First-principles data

antipolar orthorhombic (Pbca) HfO2 with Y on 12.5% of the cation sites and compensating vacancies on 3.12% of the O sites, with the dopants filling adjacent cation planes in turn, normal to the polar phase's a axis, stress-free, Hf28Y4O62 cell; PBEsol (remark: not checked against measurements); relative energy with respect to the ferroelectric Pca2_1 phase -7.7 meV per formula unit
α-quartz SiO2(0001) slab at a geminal hydroxyl coverage of 9.7 OH/nm², etch step (*O)Si(OH)3 + H2O(g) → *OH + Si(OH)4(g) (H2O breaking the last Si-O back bond, with a neighbouring group of the surface as the proton's relay; once the site has reacted with 1 H2O), cell area 1.44 nm²; RPBE//r2SCAN+rVV10 (remark: not checked against measurements); reactant adsorption energy (negative if bound) -0.28 eV; reaction energy from separated reactants to separated products -0.14 eV; reaction energy from separated reactants to adsorbed products -0.17 eV; E_des of the gaseous product 0.02 eV
gas-phase reaction Sb(NEt2)3 → Sb(NEt2)2 + NEt2; a collision-limit estimate on r2SCAN-D4//PBE0-D3(BJ) (remark: not checked against measurements); upper-bound log10 k(p→∞) at 200 °C, with k in s⁻¹ -0.9; upper-bound log10 k(p→∞) at 300 °C, with k in s⁻¹ 2.9; upper-bound log10 k(p→∞) at 400 °C, with k in s⁻¹ 5.6
O-terminated TiN(111) with 1 ML O on the sites of the next N layer and H on 1/3 of the O atoms, tetrakis(dimethylamido)hafnium adsorbed on a full inhibitor layer of trimethoxy(propyl)silane (bound by Si(nPr)(OMe)3 + H* → SiC5H13O2* + CH4O; 1.8 per nm²), less one molecule per cell,, surface cell area 1.62 nm²; transition-state theory on optB88-vdW//r2SCAN+rVV10 (remark: not checked against measurements; with estimated vibrations); Arrhenius activation energy Ea,des for desorption of the intact molecule, T = 250 °C 1.19 eV; lg(k_des/s⁻¹), molecular desorption, T = 150 °C 4.9; lg(k_des/s⁻¹), molecular desorption, T = 250 °C 7.6; lg(k_des/s⁻¹), molecular desorption, T = 350 °C 9.4
pristine Ru(0001), reaction triazole → C2H3N3* (with its ring open; triazole = 1,2,4-triazole), surface cell area 1.01 nm²; r2SCAN+rVV10; Bader net atomic charge of the reacting Ru at the saddle point 0.23 e
vacuum-separated HfO2 (100) slab containing 6 cation planes and constructed from the non-centrosymmetric orthorhombic structure (space group Pca2_1), polar axis along c, 1 H2O adsorbed on each surface per 25 Å² cell; one-shot HSE06 on r2SCAN+rVV10 orbitals and geometries (remark: this method missed its lab check; sensitive to the arrangement of H; the k-mesh can miss a band edge); ionization energy from the bulk VBM averaged over both surfaces 7.98 eV
the reaction cyclo[C(CCHO)CCHCHCH]* → cyclo[C(CCO)CCHCHCH]* + H* on Rh(211); harmonic transition-state theory on optB88-vdW//rev-vdW-DF2 (remark: the same calculation in rev-vdW-DF2 missed its lab check on barriers); lg(k_fwd/s⁻¹) at 200 °C 6.9; lg(k_fwd/s⁻¹) at 300 °C 8.1; lg(k_fwd/s⁻¹) at 400 °C 8.9; log₁₀(k_−1/s⁻¹), reverse step, per site with θ = 1 for each reacting adsorbate, T = 300 °C 5.9
amorphous In2O3 (a-In2O3), O atom (bonded to 3 In at 2.03 to 2.11 Å), undefected host, quenched structure no. 2; HSE06 on r2SCAN geometries (remark: such values missed their lab check; a learned potential made the glass); ¹⁷O C_Q 3.88 MHz
amorphous MoO3 with 4.1 × 10¹⁴ OH/cm² (model of Mo native oxide), tricarbonyl(trimethylenemethane)ruthenium adsorbed on a full inhibitor layer of (dimethylamino)trimethylsilane (bound by SiMe3(NMe2) + H* → SiC3H9* + C2H7N; 2.7 per nm²), less one molecule per cell,, 1.46 nm² supercell, gas pressure 10 Pa; transition-state theory on HSE06-D3(BJ)//r2SCAN+rVV10 (remark: not checked against measurements; a structure isn't fully relaxed; one patch of a glass that a learned potential made; with estimated vibrations); log10 θeq of the intact molecule at 250 °C, neglecting reactions -6.9
gas-phase dissociative electron attachment e⁻ + SnCpMe3 → SnCpMe2 + CH3⁻; ωB97M-V//ωB97X-D3(BJ) (remark: not checked against measurements); 0 K thermochemical threshold energy 2.87 eV
InGaZnO4 (R3m) with Zr on 4% of the Ga sites (4.9×10²⁰ cm⁻³), crystal with Ga and Zn in separate layers, periodic array of neutral dopants, at the undoped r2SCAN lattice, no spin-orbit coupling; r2SCAN (remark: not checked against measurements); Fermi energy measured from the bottom of the conduction band in the dopant-free host with as many added electrons and a uniform neutralizing background 0.789 eV
Pca2₁ ZrO2 with Ce on 12.5% of cation sites, the dopants filling neighbouring cation planes one after another along b, unstressed, Zr28Ce4O64 simulation cell, uniform polarization switching through a tetragonal intermediate structure; PBEsol (remark: the same calculation in r2SCAN+rVV10 missed its lab check; real films switch at far lower fields); intrinsic coercive field for forward switching, from the steepest slope of the energy path 6.3 MV/cm; homogeneous-switching coercive field from the path's steepest slope, backward 6.4 MV/cm
W on Ru's site in amorphous Ru50Zr50, mean over sites; PBEsol on r2SCAN geometries (remark: not checked against measurements; a learned potential made the glass; sites were chosen for an easy hop of the host's atom); energy barrier for hopping into an adjacent Ru vacancy 1.24 eV
W(110) (bare) against a-Si3N4 terminated by NH2 at 4.3 per nm² and NH at 4.3 per nm², initial uptake of bis(cyclopentadienyl)dimethylhafnium after the inhibitor acetylacetone (enol) (100 Pa; a layer with a one-molecule gap in each cell wherever it stays), at 10 Pa precursor; transition-state theory on rev-vdW-DF2//r2SCAN+rVV10 (no better than guessing on published processes) (remark: this method missed its lab check on sticking probabilities; first steps on ideal surfaces, not a film's selectivity; one patch of a glass that a learned potential made; the slab has a lower form; this approach missed its lab check on selectivity; uptake on W(110) is rough); decadic logarithm of the uptake rate ratio r(W(110))/r(Si3N4) at 150 °C 9.5
2×1-reconstructed Si0.5Ge0.5(100) surface, one H per dimer atom, etch step (*Ge)2(*SiH)Ge(OH) + H2O(g) → (*Ge)2Ge(OH)2 + *SiH2 (H2O breaking the Ge-Si dimer bond), 1.22 nm² supercell; RPBE//r2SCAN+rVV10 (remark: r2SCAN+rVV10 missed its lab check on barriers; one random arrangement of the alloy); intrinsic barrier from the adsorbed state 1.43 eV; energy of the transition state relative to the isolated reactants 1.37 eV; Eb,rev 1.14 eV
oxygen vacancy near the a-Al2O3/a-InGaZnO4 interface, distance to interface 2 = 1.6 Å, in a-InGaZnO4, nearest neighbors 2 × In, 2 × Zn; TASK (remark: one site in one model; includes a wider rearrangement of the stack; not converged with the cell's size; a lower structure may be missing; the same calculation in HSE06 missed its lab check); effective Hubbard correlation energy U of the defect at charge +1 -0.85 eV